At the optB88-vdW//rev-vdW-DF2 level, bond cleavage in HCOOH* to yield CHOH* and O* on Rh(111) with an acetylacetonate adlayer of 1.3 ligands nm⁻² (1.57 nm² cell, acac: acetylacetonate) (remark: the same calculation in rev-vdW-DF2 missed its lab check on clean surfaces' barriers; the barrier may be too high, as the path starts above the reactants' lowest state; the clean surface's value is doubtful; the clean surface's cell may differ in width) shows an energy of the transition state less that on the clean surface, both relative to the gas of -0.11 eV.

At the rev-vdW-DF2 level, the SiH3Cl* → SiH3* + Cl* step on Co/Si-terminated CoSi(100) carrying 1.3 preadsorbed N,N'-diisopropylacetamidinate (iPr-amd) ligands per nm² (1.56 nm² cell, iPr-amd: N,N'-diisopropylacetamidinate) (remark: this method missed its lab check on clean surfaces' barriers; the barrier may be too high, as the path starts above the reactants' lowest state; the clean surface's value is doubtful; the clean surface's cell may differ in width) shows an energy of the transition state less that on the clean surface, both relative to the gas of 0.09 eV.

At the RPBE//rev-vdW-DF2 level, Ni(CO)4* → Ni(CO)3* + CO* over NiSi(111) terminated by Ni and Si, CO precoverage 6.9 nm⁻² (surface cell area 1.16 nm²) (remark: the surface itself rearranges; the layer rearranges into a higher form than its reference, and a lower one may exist; it binds differently on the clean surface; the clean surface's value is doubtful) shows an energy of the transition state less that on the clean surface, both relative to the gas of 1.28 eV.

At the RPBE//rev-vdW-DF2 level, the bond-breaking step SiH(CH3)3* → Si(CH3)3* + H* on fluorine-precovered molybdenum (110), 10.7 F nm⁻² (surface cell area 1.12 nm²) (remark: the layer has a lower arrangement that the search missed; the layer rearranges into a higher form than its reference, and a lower one may exist; the clean surface's value is doubtful; it binds differently on the clean surface) shows an energy of the transition state less that on the clean surface, both relative to the gas of -0.63 eV.

At the optB88-vdW//rev-vdW-DF2 level, the surface reaction H2O(ads) + F(ads) → HF(ads) + OH(ads) on Ru(0001) bearing 11.8 preadsorbed F per nm² (surface cell area 1.02 nm²) (remark: the same calculation in rev-vdW-DF2 missed its lab check on clean surfaces' barriers; it binds differently on the clean surface) shows an energy of the transition state less that on the clean surface, both relative to the gas of 0.81 eV.

According to r²SCAN+rVV10//rev-vdW-DF2, the reaction Ir(Me-amd)(CO)2* → Ir(CH3NC(CH3)NCH2)(CO)2* + H* on Ir(111) precovered with 23.0 B per nm² (1.61 nm² cell, Me-amd: N,N'-dimethylacetamidinate) (remark: the same calculation in rev-vdW-DF2 missed its lab check on clean surfaces' barriers; the surface itself rearranges; the layer rearranges into a lower form than its reference; the search may have missed a lower arrangement of the layer; it binds differently on the clean surface) has an energy of the transition state less that on the clean surface, both relative to the gas of 1.57 eV.

According to optB88-vdW//rev-vdW-DF2, the reaction Pt(CH3)3(Cp)* → Pt(CH3)3* + (Cp)* on Si-terminated PtSi(011) (axes b < a < c) precovered with 5.7 I per nm² (surface cell area 1.58 nm²) (remark: the same calculation in rev-vdW-DF2 missed its lab check on clean surfaces' barriers; the surface itself rearranges; the layer rearranges into a higher form than its reference, and a lower one may exist; the clean surface's value is doubtful; it binds differently on the clean surface) has an energy of the transition state less that on the clean surface, both relative to the gas of 0.66 eV.

According to rev-vdW-DF2, the reaction Ni(CH2CHCH2)(Cp)* → Ni(CH2CCH2)(Cp)* + H* on Si-terminated NiSi2(111) precovered with 5.2 CH2CHCH2 per nm² (surface cell area 1.15 nm²) (remark: this method missed its lab check on clean surfaces' barriers; the layer has a lower arrangement that the search missed; the surface itself rearranges; counts from the reactant's rearranged layer; the top may be too high, as its layer is in a higher form than the reactant's; the search may have missed a lower arrangement of the layer; it binds differently on the clean surface; the clean surface's value is doubtful) has an energy of the transition state less that on the clean surface, both relative to the gas of 2.61 eV.